- titanium trialuminide (Al3Ti) in I4/mmm, random distribution of Ti on the Al sublattice, D0_22, concentration 12.0/100 of all sites, i.e. 16% of the Al sublattice, initialized ferromagnetically: DFT-PBEsol (remark: from only two cells; relaxed without spin) density 3.64 g/cm³, volume change from the perfect crystal with as many sites (uncertain by 0.5 points or more) 1.6 %
- α-cristobalite SiO2(101) with a single-silanol density of 4.9 nm⁻², gain peak (mostly the O-H stretch of weakly hydrogen-bonded OH bonded to Si) in the infrared difference spectrum (after less before, reacting groups only, field normal to the surface, 20 cm-1 line width) of the step O-SiMe3* + HfCl4 → O-HfCl3* + SiMe3Cl (earlier: SiMe3(NMe2) binds at O-H and loses NMe2 as HNMe2), 1.6 nm² supercell: r2SCAN+rVV10 (remark: such values missed their lab check in r2SCAN+rVV10; the product may have lower forms) harmonic wavenumber 3774 cm-1
- amorphous GaZnO_x (Ga/Zn = 1/2), Ga atom (bonded to 5 O; 3.88 Å from the defect) at interstitial H (charge +1; as a hydroxyl; nearest metals Ga at 2.4 Å, Zn at 2.4 Å, Zn at 2.5 Å, Zn at 2.9 Å and Zn at 3.0 Å): DFT-r2SCAN (remark: not checked against measurements; a learned potential made the glass; includes a lasting rearrangement of the glass; without the cell's charged background, about 0.2 eV higher per unit of positive charge; with the core hole its sign may differ) initial-state Ga 1s binding-energy shift (relative to its element's mean in the defect-free film) 0.32 eV, initial-state Ga 1s binding-energy shift (relative to the same atom without the defect) 0.29 eV
- Mg-doped Ge (Fd-3m, 6.8×10²⁰ cm⁻³, 1.56 at.% substitutional Mg), periodic dopants in the neutral charge state, undoped r2SCAN lattice vectors, spin-orbit effects omitted, bottom of the conduction band taken at L: TASK on r2SCAN geometries (remark: not checked against measurements; the band is ill-defined at some k-points) spectral weight kept by the unfolded band (at the Fermi surface) 61 %, share of the band on Mg (at the Fermi surface) 2.2 %, share of the band on the replaced atom before doping (at the Fermi surface) 1.6 %
- ruthenium monosilicide (RuSi) in Pm-3m, Ga impurity, chemical potentials bounded by the elemental phases or spontaneous vacancy formation, competing compounds not considered: RPBE on r2SCAN geometries (remark: not checked against measurements; this route is in doubt) equilibrium activation energy of diffusion as an interstitial, from its most stable site (Ru-rich) 7.61 eV, equilibrium activation energy of diffusion as an interstitial, from its most stable site (Si-rich) 7.14 eV
- Si-Ge bond oxidation by H2O2 + HCl in water (SiGe, cluster model Si(GeH3)3-GeH3), extra explicit H2O: 3, etchant: 1 M and preassociated, oxidation: single-step: LC-ωPBE-D3(BJ)/SMD//B3LYP-D4 (remark: this method missed its lab check; the change with temperature is unreliable; ωB97M-V's barriers for Ge and SiGe are far above those from measured etch rates) log10 of the Eyring rate per bond in s⁻¹ (80 °C, 1 mol/L of preassociated etchant) -15.1
- fluorinated bixbyite Y2O3(111), with 9.3 F per nm², etch step *YF3 + *O + HF(g) + HF(g) → *YF3-F + *O-H + HF(g) (HF splitting its H-F bond over YF3 and O, with a second HF as the proton's relay), 1.94 nm² cell: r2SCAN+rVV10 (remark: not checked against measurements; a better way to the gas may need less; the surface has many forms, and lower ones may exist) desorption energy of the gaseous product 1.18 eV
- reaction Al(N(CH3)2)I2* → Al(N(CH3)2)I* + I* on Al/Cu-terminated η2-CuAl(001) (axes b < c < a): RPBE//rev-vdW-DF2 (remark: this method puts whole depositions too far uphill) reaction energy (each species adsorbed separately) -0.19 eV